{"compound": "Hf₄MoPd", "space_group": "P4/mmm", "system": "at the lattice parameters of Ti₄MoPd", "method": "vdW-DF3-opt1", "density of states within about 0.2 eV of the Fermi level [states/eV per atom]": 0.911}
{"compound": "GaPd₂Cu", "space_group": "Fm3̄m", "method": "DFT-LDA", "density of states within about 0.2 eV of the Fermi level [states/eV per atom]": 0.439, "mean Fermi velocity [10⁵ m/s]": 6.944}